Formula  Symmetry  Case  Functional  Result
orthorhombic S  #55  uniaxially strained by +2% along [001]  DFT-LDA  density of electronic states g(E) within roughly 0.2 eV on either side of the Fermi level 0.484 states/eV per atom; mean Fermi velocity ⟨v_F⟩ 7.870 10⁵ m/s; σ (uniaxial, tension positive) 4.090 GPa
rhombohedral Ti2Si3C5  #160  -1.2% (0001) biaxial strain  DFT (PBEsol)  electron band mass 0.70 m₀